Task: estimate the r2SCAN meta-GGA result for an O vacancy holding one H (charge +1) in amorphous InGaZnO4 (cooled at 3 K/ps) (remark: not checked against measurements; a learned potential made the glass; with the core hole its sign may differ; some sites include a lasting rearrangement of the glass).
Answer: 1σ of the initial-state O 1s ΔBE across 24 sites (mean over O within 4 Å of the defect, vs. the same atoms without the defect) 0.09 eV

Q: What does r2SCAN meta-GGA give for an O vacancy holding two H (charge +2) in amorphous In-Ga-Zn oxide (In:Ga:Zn = 2:3:1) (remark: not checked against measurements; a learned potential made the glass; with the core hole its sign may differ; some sites include a lasting rearrangement of the glass)?
A: The initial-state O 1s ΔBE scatter (1σ) among 8 sites, each averaged over O within 4 Å of the defect excluding hydroxyl O, relative to the same atoms without the defect is 0.08 eV.

Q: What does r2SCAN meta-GGA give for an O vacancy (charge +2) in amorphous In2O3 (remark: not checked against measurements; a learned potential made the glass; with the core hole its sign may differ; some sites aren't minima in HSE06; some sites include a lasting rearrangement of the glass)?
A: The 1σ of the initial-state O 1s ΔBE across 29 sites (mean over O within 4 Å of the defect, vs. the same atoms without the defect) is 0.09 eV.

Task: estimate the r2SCAN meta-GGA result for interstitial H (charge +1) in amorphous In-Ga-Zn oxide (In:Ga:Zn = 2:1:2) (remark: not checked against measurements; a learned potential made the glass; with the core hole its sign may differ; some sites aren't minima in HSE06; some sites include a lasting rearrangement of the glass).
Answer: initial-state O 1s ΔBE scatter (1σ) among 28 sites, each averaged over O within 4 Å of the defect excluding hydroxyl O, relative to the same atoms without the defect 0.09 eV